Simulation summary

a-In-Zn-O (cation ratio In:Zn = 1:3), Zn atom (neighbours O at 1.95, 1.98 and 2.02 Å; H at 1.76 Å; nearest metal Zn at 2.90 Å; 1.76 Å from the defect) at an O vacancy holding two H (charge +2; as one H on metal and a hydroxyl; the missing O was bonded to 4 Zn; nearest metals Zn at 1.9 Å, Zn at 1.9 Å, Zn at 2.1 Å, Zn at 3.2 Å and Zn at 3.4 Å) by HSE06 ΔSCF on r2SCAN geometries (remark: not checked against measurements; a learned potential made the glass; without the cell's charged background, about 0.2 eV higher per unit of positive charge) → Zn 2p XPS binding energy shift vs. the mean over Zn atoms in the defect-free film 0.75 eV
wurtzite AlN, Zn–vacancy defect pair (Zn_Al–V_N), charge +2, atom: Zn with 3 N at 1.93 to 1.94 Å, part of the defect by PBEsol ΔSCF on r2SCAN geometries (remark: such values missed their lab check, which had only other elements) → Zn 2p core-level binding energy shift relative to substitutional Zn on the Al site in charge state -1 2.19 eV
amorphous Al2O3 on amorphous In3GaZn2O8, Zn atom (bonded to 3 O at 1.99 to 2.12 Å and 1 Zn at 2.48 Å; 2.0 Å from the defect's centre; 7.3 Å into the amorphous In3GaZn2O8 from the other interface) at an O vacancy (charge 0; 6.8 Å into the amorphous In3GaZn2O8 from the interface) in a stack by r2SCAN ΔSCF on HSE06 geometries (remark: atoms' shifts narrowly missed their lab check; one small model of the interface; includes a wider rearrangement of the stack; atoms move off their sites) → E_B − ⟨E_B⟩ for Zn 2p (average taken inside the amorphous In3GaZn2O8 without the defect) -0.25 eV
amorphous indium gallium zinc oxide with an atomic ratio of In:Ga:Zn = 2:3:1, Zn atom (neighbours O at 1.93, 1.98 and 2.04 Å; H at 1.70 Å; nearest metal In at 2.88 Å; 1.7 Å from the defect) at an O vacancy holding one H (charge -1; as H on metal; the missing O was bonded to 2 In, 1 Ga and 1 Zn; nearest metals In at 1.7 Å, Zn at 2.2 Å, Ga at 2.3 Å, In at 3.1 Å and Ga at 3.4 Å) by LAK ΔSCF on r2SCAN geometries (remark: not checked against measurements; a learned potential made the glass; it may ionize in a larger cell; metals trap two of the electrons, and in HSE06 such forms are almost never as stable as charge +1; without the cell's charged background, about 0.2 eV higher per unit of positive charge) → Zn 2p XPS binding energy shift vs. the mean over Zn atoms in the defect-free film -0.26 eV
amorphous indium gallium zinc oxide with an atomic ratio of In:Ga:Zn = 3:1:1, nearest metal to an H on metal at an O vacancy holding one H (charge -1; with two electrons trapped on metals) by r2SCAN ΔSCF (remark: not checked against measurements; a learned potential made the glass; without the cell's charged background, about 0.2 eV higher per unit of positive charge; most sites may ionize in a larger cell; some sites aren't minima in HSE06; some sites include a lasting rearrangement of the glass; most sites are probably less stable than at charge +1) → average Zn 2p chemical shift at 14 zinc sites from the mean zinc binding energy in the defect-free film 0.02 eV, lower end of the range of Zn 2p binding-energy shifts ΔE_b at 14 Zn sites (zero at the Zn mean of the film without defects) -0.33 eV, Zn 2p core-level binding energy shift relative to the Zn average in the defect-free film (maximum over 14 sites where the atom is Zn) 0.86 eV, average Zn 2p binding energy of the 9 sites bonded to 3 O and 1 H minus the average for Zn in the defect-free film 0.03 eV, average Zn 2p binding energy of the 4 sites bonded to 4 O and 1 H minus the average for Zn in the defect-free film 0.00 eV
amorphous In-Ga-Zn oxide (In:Ga:Zn = 1:1:4), Zn atom (neighbours O at 1.91, 1.98, 2.07, 2.07 and 2.19 Å; nearest metal Zn at 2.83 Å), defect-free, quenched sample 6 by LAK ΔSCF on r2SCAN geometries (remark: not checked against measurements; a learned potential made the glass) → Zn 2p XPS binding energy shift vs. the mean over Zn atoms in the defect-free film -0.54 eV
wurtzite GaN [P63mc], B–Zn defect pair (B_Ga–Zn_Ga), charge -1, atom: Zn with 4 N at 2.01 to 2.08 Å, part of the defect by r2SCAN ΔSCF (remark: such values missed their lab check, which had only other elements) → Zn 2p core-level binding energy shift relative to substitutional Zn on the Ga site in charge state -1 0.15 eV, initial-state component of the Zn 2p XPS chemical shift, referenced to zinc substituting for gallium in the -1 charge state 0.13 eV, final-state contribution to the Zn 2p core-level shift relative to Zn on the Ga site in charge state -1 0.02 eV
a-SiO2/a-InGaZnO4 stack, Zn atom (bonded to 4 O at 1.94 to 2.22 Å and 1 Cl at 2.43 Å; bonded to the added Cl; 0.2 Å into the amorphous InGaZnO4 from the interface) at an O vacancy with added Cl (charge +1; 2.5 Å into the amorphous InGaZnO4 from the interface) in a stack by r2SCAN ΔSCF on HSE06 geometries (remark: atoms' shifts narrowly missed their lab check; one small model of the interface; includes a wider rearrangement of the stack) → E_B − ⟨E_B⟩ for Zn 2p (average taken inside the amorphous InGaZnO4 without the defect) 0.68 eV
a-Ga-Zn-O (cation ratio Ga:Zn = 2:1), Zn atom (neighbours O at 2.03, 2.03, 2.05, 2.06 and 2.11 Å; nearest metal Ga at 2.77 Å; 2.63 Å from the defect) at interstitial H (charge +1; as a hydroxyl; nearest metals Ga at 2.4 Å, Zn at 2.5 Å, Zn at 2.6 Å, Ga at 2.7 Å and Ga at 3.0 Å) by r2SCAN ΔSCF (remark: not checked against measurements; a learned potential made the glass; includes a lasting rearrangement of the glass; without the cell's charged background, about 0.2 eV higher per unit of positive charge) → Zn 2p XPS binding energy shift vs. the mean over Zn atoms in the defect-free film -0.29 eV
a-Ga-Zn-O (cation ratio Ga:Zn = 1:5), Zn atom (with a share of the trapped electrons; neighbours O at 2.02, 2.03 and 2.24 Å; nearest metal Zn at 2.45 Å; 3.75 Å from the defect) at interstitial H (charge -1; as a hydroxyl; nearest metals Ga at 2.4 Å, Zn at 2.6 Å, Zn at 2.7 Å, Zn at 2.8 Å and Zn at 2.8 Å) by LAK ΔSCF on r2SCAN geometries (remark: not checked against measurements; a learned potential made the glass; metals trap two of the electrons, and in HSE06 such forms are almost never as stable as charge +1; includes a lasting rearrangement of the glass; without the cell's charged background, about 0.2 eV higher per unit of positive charge) → Zn 2p XPS binding energy shift vs. the mean over Zn atoms in the defect-free film -0.07 eV
amorphous In-Ga-Zn oxide (In:Ga:Zn = 1:1:2), Zn atom (neighbours O at 1.86, 1.86 and 1.87 Å; nearest metal Zn at 2.93 Å; 2.38 Å from the defect) at an O vacancy (charge +2; the missing O was bonded to 1 Ga and 2 Zn; nearest metals Zn at 2.4 Å, Zn at 2.5 Å, Ga at 3.0 Å, Zn at 3.1 Å and Ga at 3.3 Å) by LAK ΔSCF on r2SCAN geometries (remark: not checked against measurements; a learned potential made the glass; without the cell's charged background, about 0.2 eV higher per unit of positive charge) → Zn 2p XPS binding energy shift vs. the mean over Zn atoms in the defect-free film 0.53 eV
amorphous indium gallium zinc oxide with an atomic ratio of In:Ga:Zn = 2:1:1, Zn atom (neighbours O at 1.98, 2.01, 2.08 and 2.12 Å; H at 1.68 Å; nearest metal Zn at 2.74 Å; 1.68 Å from the defect) at an O vacancy holding one H (charge -1; as H on metal; the missing O was bonded to 1 In, 1 Ga and 1 Zn; nearest metals Ga at 1.5 Å, In at 1.9 Å, Zn at 2.4 Å, Ga at 3.4 Å and Ga at 3.6 Å) by LAK ΔSCF on r2SCAN geometries (remark: not checked against measurements; a learned potential made the glass; it may ionize in a larger cell; metals trap two of the electrons, and in HSE06 such forms are almost never as stable as charge +1; without the cell's charged background, about 0.2 eV higher per unit of positive charge) → Zn 2p XPS binding energy shift vs. the mean over Zn atoms in the defect-free film -0.33 eV
amorphous indium gallium zinc oxide with an atomic ratio of In:Ga:Zn = 3:2:1, Zn atom (neighbours O at 1.87, 1.89 and 2.01 Å; nearest metal Zn at 3.18 Å; 2.47 Å from the defect) at an O vacancy (charge +2; the missing O was bonded to 1 In, 1 Ga and 2 Zn; nearest metals Ga at 2.3 Å, Zn at 2.3 Å, Zn at 2.5 Å, In at 2.6 Å and Zn at 3.1 Å) by HSE06 ΔSCF on r2SCAN geometries (remark: not checked against measurements; a learned potential made the glass; without the cell's charged background, about 0.2 eV higher per unit of positive charge) → Zn 2p XPS binding energy shift vs. the mean over Zn atoms in the defect-free film 0.85 eV
amorphous indium gallium zinc oxide with an atomic ratio of In:Ga:Zn = 1:3:2, Zn atom (neighbours O at 1.90, 1.95, 2.00 and 2.03 Å; nearest metal Zn at 2.88 Å; 3.94 Å from the defect) at interstitial H (charge +1; as a hydroxyl; nearest metals Zn at 2.3 Å, Ga at 2.3 Å, Zn at 2.8 Å, Ga at 2.9 Å and Ga at 3.0 Å) by HSE06 ΔSCF on r2SCAN geometries (remark: not checked against measurements; a learned potential made the glass; includes a lasting rearrangement of the glass; without the cell's charged background, about 0.2 eV higher per unit of positive charge) → Zn 2p XPS binding energy shift vs. the mean over Zn atoms in the defect-free film 0.30 eV
a-InGaZnO4, Zn atom (neighbours O at 1.96, 2.00 and 2.03 Å; H at 1.57 Å; nearest metal Zn at 2.72 Å; 1.57 Å from the defect) at an O vacancy with one H 2.3 Å away (charge +1; as H on metal; the missing O was bonded to 1 In, 1 Ga and 2 Zn; the metals nearest to the vacant site are Ga at 2.0 Å, Zn at 2.2 Å, Zn at 2.4 Å, In at 3.0 Å and Ga at 3.1 Å) by HSE06 ΔSCF on r2SCAN geometries (remark: not checked against measurements; a learned potential made the glass; without the cell's charged background, about 0.2 eV higher per unit of positive charge) → Zn 2p XPS binding energy shift vs. the mean over Zn atoms in the defect-free film 0.09 eV